Computed values

| crystal | space group | theory | result |
|---|---|---|---|
| Sc-Ni-In compound Sc2NiIn | P4/mmm, #123 | r2SCAN | unscreened intraband plasma energy 4.75 eV; lowest unscreened intraband plasma energy over electric-field directions 4.40 eV; lowest bulk plasmon energy 12.98 eV; solar energy absorption of an opaque layer 47 %; light transmittance τ_v of a 10 nm layer 30 %; spectral width of the indefinite-permittivity range 0.00 eV |
| Ca-Pt-Au compound Ca5PtAu4 | P4/mmm, #123 | r2SCAN | unscreened intraband plasma energy 6.11 eV; lowest unscreened intraband plasma energy over electric-field directions 6.01 eV; lowest bulk plasmon energy 10.81 eV; −ε′/ε″ (633 nm) 0.52; solar energy absorption of an opaque layer 33 %; light transmittance τ_v of a 10 nm layer 42 % |
| strontium palladium arsenide (SrPd3As2) | C2/m, #12 | r2SCAN | unscreened intraband plasma energy 3.09 eV; lowest unscreened intraband plasma energy over electric-field directions 2.55 eV; lowest bulk plasmon energy 13.89 eV; −ε′/ε″ (633 nm) 0.28; solar energy absorption of an opaque layer 43 %; light transmittance τ_v of a 10 nm layer 42 % |
| MgCu2-type TmPt2 | - | r2SCAN | unscreened intraband plasma energy 3.97 eV; lowest bulk plasmon energy 12.35 eV; solar energy absorption of an opaque layer 42 %; light transmittance τ_v of a 10 nm layer 12 %; average interband ε₂ between 800 and 2500 nm 36 |